Simulation summary

formula, symmetry, theory, result
NaSbN2, "I-42d, #122", r²SCAN+rVV10, net magnetic moment 0.00 μB/atom
NiAlCrO4, "Imma, #74", r²SCAN+U, lead of parallel spins over the best other order -46 meV per magnetic atom
GaGe2Si15Te2, "Cmc21, #36", HSE06, theoretical least direct gap 1.04 eV
SrHfGeO5, "C2/c, #15", r2SCAN, theoretical least direct gap 4.35 eV